Computed values

1. 4H-carborundum, Si-site vacancy adjacent to a Si-site vacancy (V_Si–V_Si), Si(h)–Si(h) pair, M = 6 μB (q = -2), M = 5 μB (q = -3), metastable at q = -2: DD-r²SCAN (remark: the same atoms are lower as another defect; the spin is unsure; the pair isn't bound at some charges; such values missed their lab check) relaxation energy (charge -2, from the geometry of charge -3) 0.28 eV, Huang Rhys factor (charge -2, from the geometry of charge -3) 4.6, effective phonon energy (charge -2, along the -2/-3 configuration coordinate) 50 meV, relaxation energy (charge -3, from the geometry of charge -2) 0.28 eV, Huang Rhys factor (charge -3, from the geometry of charge -2) 4.6, effective phonon energy (charge -3, along the -2/-3 configuration coordinate) 50 meV
2. monoclinic hafnium(IV) oxide, Hf self-interstitial (Hf_i), total magnetization (μB): 0 for q = 0, 1 for q = -1: HSE06 (remark: such values missed their lab check) relaxation energy (charge 0, from the geometry of charge -1) 0.68 eV, Huang Rhys factor (charge 0, from the geometry of charge -1) 41, effective phonon energy (charge 0, along the 0/-1 configuration coordinate) 11 meV, effective phonon energy (charge -1, along the 0/-1 configuration coordinate) 17 meV
3. β-gallium sesquioxide (C2/m), Ga-site vacancy (V_Ga), Ga site with 4 O ligands, mean bond length 1.84 Å, net spin moment 1 μB when the charge is 0 and 2 μB when it is -1, metastable geometry at charge 0: DD-r²SCAN (remark: one charge is never the lowest (negative U); may be a broken-symmetry spin state; such values missed their lab check) relaxation energy (charge 0, from the geometry of charge -1) 1.25 eV, Huang Rhys factor (charge 0, from the geometry of charge -1) 31, effective phonon energy (charge 0, along the 0/-1 configuration coordinate) 36 meV, relaxation energy (charge -1, from the geometry of charge 0) 1.59 eV, Huang Rhys factor (charge -1, from the geometry of charge 0) 37, effective phonon energy (charge -1, along the 0/-1 configuration coordinate) 39 meV
4. InGaZnO4 (P2/m), P on O's site, with its cations ordered, on the O site with 2 Ga + 2 Zn neighbours at a mean 2.03 Å, net spin 1 μB at charge +2 and 0 μB at charge +1: DD-r²SCAN (remark: one charge is never the lowest (negative U); such values missed their lab check) relaxation energy (charge +2, from the geometry of charge +1) 0.99 eV, Huang Rhys factor (charge +2, from the geometry of charge +1) 35, effective phonon energy (charge +2, along the +2/+1 configuration coordinate) 24 meV, relaxation energy (charge +1, from the geometry of charge +2) 1.09 eV, Huang Rhys factor (charge +1, from the geometry of charge +2) 36, effective phonon energy (charge +1, along the +2/+1 configuration coordinate) 25 meV